[r2SCAN meta-GGA] NbMoC [P4/nmm]: energy of formation = -0.48 eV per atom